Simulation summary

* Ta$_{3}$N$_{5}$ in the amorphous state, reaction Ta-N + HBr → Ta-Br + H-N of one molecule with one Ta-N bond, at one 1.94 Å bond picked for a low product, with the attacked Ta bonded to 5 N, and the leaving N to 3 Ta at angles of 100° and 102° to the bond, before the molecule comes: r2SCAN+rVV10 (remark: a learned potential made the glass) atoms-in-molecules (AIM) charge on the Ta undergoing attack 2.56 e, net atomic charge of the leaving N from Bader analysis -1.41 e
* Ta$_{2}$O$_{5}$ in the amorphous state, reaction Ta-O + CH3OH → Ta-OCH3 + H-O of one molecule with one Ta-O bond, reactant complex, one representative bond of original length 2.11 Å between the attacked Ta (bound to 6 O) and the leaving O (bound to 3 Ta, at 104° and 127° to the bond): r2SCAN+rVV10 (remark: a learned potential made the glass; other bonds change too) atoms-in-molecules (AIM) charge on the Ta undergoing attack 2.90 e, net atomic charge of the leaving O from Bader analysis -1.27 e, net Bader charge on the reacting molecule's O -1.25 e, q$_{Bader}$(transferred H) 0.68 e